Formula; Space group; Functional; Remark; Heat of formation [eV/atom]
Pd₄Pt₅; I4/mmm; PET-OMat-S (machine-learned potential); -; -0.03
PtAg₃; I4/mmm; DFT-PBEsol; -; 0.02
SrPd2Si2; I4/mmm; r2SCAN+SOC; doubtful: it includes the strain energy of another functional's geometry; -0.76
Cd₂BiSbO₆; R3; hybrid DFT (HSE06); -; -1.21